Simulation summary

aqueous [Pb(NH3)6]²⁺, distorted pentagonal pyramidal, singlet / ωB97M-V/SMD//B3LYP-D4 with no outer waters / highest occupied molecular orbital (HOMO) energy -9.296 eV / LUMO eigenvalue (state may have diffuse character) 0.595 eV / solvation energy ΔE$_{solv}$ in implicit solvent -755.0 kJ/mol / magnitude of the dipole moment with the center of mass as origin 6.18 D